Crystal, System, Theory, Remark, Lower bound of log10 of the TiN(100)-to-SiO₂ uptake-rate ratio at 150 °C, Lower bound of log10 of the TiN(100)-to-SiO₂ uptake-rate ratio at 250 °C, Lower bound of log10 of the TiN(100)-to-SiO₂ uptake-rate ratio at 350 °C, Upper end of the estimated range of log10 of the TiN(100)-to-SiO₂ uptake rate ratio at 150 °C, Upper end of the estimated range of log10 of the TiN(100)-to-SiO₂ uptake rate ratio at 250 °C, Upper end of the estimated range of log10 of the TiN(100)-to-SiO₂ uptake rate ratio at 350 °C
"bare TiN(100) vs. a-SiO₂, σ(OH) = 4.1 nm⁻²", "initial uptake of RuO4 after the inhibitor acetylacetone (enol) (100 Pa; a full layer wherever it stays), p_precursor = 10 Pa", transition-state theory on r2SCAN+rVV10 (no better than guessing on published processes), "this method missed its lab check on sticking probabilities; first steps on ideal surfaces, not a film's selectivity; one patch of a glass that a learned potential made; the limits are for a further step that takes 1 s or no time; the slab has a lower form; this approach missed its lab check on selectivity; uptake on TiN(100) is rough", 11.3, 10.0, 9.0, 23.4, 22.0, 21.1